DFT results

the reaction Ru(EtCp)(dmpd)* → Ru(CH3C(CH)CHC(CH2)CH3)(EtCp)* + H* on Ru(10-15) precovered with 5.9 CO per nm² (1.69 nm² cell, dmpd: 2,4-dimethylpentadienyl) was studied in rev-vdW-DF2 (remark: the barrier may be too high, as the path starts above the reactants' lowest state), where its C-H bond length in the transition state (breaking bond) equals 1.53 Å, its magnitude of the imaginary frequency at the transition state in the rigid-slab approximation equals 825 1/cm, its net Bader charge of the adsorbate at the transition state equals 0.29 e and its ΔZPE‡ (forward) equals 0.02 eV.
Within rev-vdW-DF2, the dissociation of adsorbed CH3CH2OH into adsorbed CH3CHOH and H on Mo(110) at an EtCp precoverage of 2.3 nm⁻² (1.75 nm² cell) is found to have a C-H bond length in the transition state (breaking bond) of 1.50 Å, a magnitude of the imaginary frequency at the transition state in the rigid-slab approximation of 1061 1/cm, a net Bader charge of the adsorbate at the transition state of -0.42 e and a ΔZPE‡ (forward) of -0.16 eV.
the reaction CH3CH* → CH2CH* + H* on Ir(100) was studied in rev-vdW-DF2, where its C-H bond length in the transition state (breaking bond) equals 1.44 Å, its magnitude of the imaginary frequency at the transition state in the rigid-slab approximation equals 601 1/cm, its net Bader charge of the adsorbate at the transition state equals -0.10 e and its ΔZPE‡ (forward) equals -0.12 eV.
the surface reaction C2H6_ads → C2H5_ads + H_ads on C54-type TiSi2(131) terminated by both Si and Ti atoms (axis convention a < b < c) was studied in rev-vdW-DF2 (remark: the barrier may be too low, as DFT didn't follow the whole path), where its C-H bond length in the transition state (breaking bond) equals 1.81 Å, its magnitude of the imaginary frequency at the transition state in the rigid-slab approximation equals 115 1/cm, its net Bader charge of the adsorbate at the transition state equals -0.70 e and its ΔZPE‡ (forward) equals -0.17 eV.
Within rev-vdW-DF2, the reaction cyclo[C(CHCH2)CHCHCHCH]* → cyclo[C(CCH2)CHCHCHCH]* + H* on Ni-terminated δ-Ni2Si(100) (axes b < a < c) precovered with 15.3 Si per nm² (1.05 nm² cell) (remark: the barrier may be too high, as the path starts above the reactants' lowest state) is found to have a C-H bond length in the transition state (breaking bond) of 1.65 Å, a magnitude of the imaginary frequency at the transition state in the rigid-slab approximation of 431 1/cm, a net Bader charge of the adsorbate at the transition state of -2.15 e and a ΔZPE‡ (forward) of -0.17 eV.